Calculated properties

Within rev-vdW-DF2//r2SCAN+rVV10, the reaction RuCpEt(CO)2 → Ru(C5H5)(CO)2* + Et* (RuCpEt(CO)2 = dicarbonyl(cyclopentadienyl)(ethyl)ruthenium) at a full inhibitor layer of butanethiol (bound by BuSH → C4H9S* + ½ H2; 5.6 per nm²), less one molecule per cell, on bare TiN(100) (1.78 nm² cell) (remark: not checked against measurements; from a constrained structure, not a true saddle; its electronic state is in doubt; the inhibitors move aside, over an unknown barrier; the reference layer relaxed to a lower form) is found to have an E_a from the adsorbed state of 4.14 eV.
Within rev-vdW-DF2//r2SCAN+rVV10, the reaction Hf(NO3)4 → Hf(NO3)3* + NO3* at a full inhibitor layer of acetic acid (bound by AcOH + OH* → C2H3O2* + H2O; 6.7 per nm²), less one molecule per cell, on amorphous HfO2 film surface with an areal OH density of 6.7/nm² (1.19 nm² cell) (remark: not checked against measurements; an unconfirmed saddle; one patch of a glass that a learned potential made) is found to have an E_TS relative to the separated reactants of 0.73 eV, an E_a from the adsorbed state of 2.09 eV and a TS energy on the inhibited surface relative to that on the uninhibited surface, each at its best site of 2.49 eV.
Within transition-state theory on r2SCAN+rVV10, the reaction HfCl4 → HfCl3* + Cl* at a full inhibitor layer of butylamine (bound by BuNH2 → C4H10N* + ½ H2; 6.1 per nm²), less one molecule per cell, on pristine W(110) (1.48 nm² cell, gas at 10 Pa) (remark: not checked against measurements; from a constrained structure, not a true saddle; the inhibitors move aside, over an unknown barrier; the top may be a constrained point on the way into the layer; the top of the way in, as none of the reaction's own was located; with estimated vibrations) is found to have a log10(A / s⁻¹) for the reaction from the adsorbed state at 250 °C of 11.6.
Tricarbonyl(trimethylenemethane)ruthenium adsorbed on a full inhibitor layer of 2,2,6,6-tetramethyl-3,5-heptanedione (enol) (bound by Hthd → C11H19O2* + ½ H2; 1.3 per nm²) on pristine Cu(111) (1.48 nm² cell) was studied in transition-state theory on r2SCAN+rVV10 (remark: not checked against measurements; the inhibitors move aside, over an unknown barrier; with estimated vibrations), where its log10 A (s⁻¹), molecular desorption, 250 °C equals 18.1, its log10[k_des,mol (s⁻¹)] at 250 °C equals 11.3 and its log10[k_des,mol (s⁻¹)] at 350 °C equals 12.4.
The reaction Ru(EtCp)* + H2 → RuH(EtCp)* + H* (with that H on an atom that held the fragment) on amorphous SiO2 carrying chemisorbed O-Ru(EtCp)* (from Ru(EtCp)(NC4H4) + O-H*, pyrrole eliminated), 4.1 OH per nm² (1.45 nm² cell) was studied in ωB97M-V//r2SCAN+rVV10 (remark: not checked against measurements; one patch of a glass that a learned potential made; the precursor's own reaction is doubtful; the slab has a lower form), where its reaction energy from the separated reactants to the adsorbed products equals 0.50 eV.
The reaction CCTBA → C12H9Co2O6* + H* (by C-H scission; CCTBA = dicobalt hexacarbonyl tert-butylacetylene) at a full inhibitor layer of (dimethylamino)trimethylsilane (bound by SiMe3(NMe2) → SiC5H14N* + ½ H2; 1.9 per nm²) on bare Ru(0001) (1.57 nm² cell) was studied in r2SCAN+rVV10 (remark: other bonds change too; the inhibitors move aside, over an unknown barrier), where its transition-state H–Ru distance (reacting atoms) equals 1.64 Å.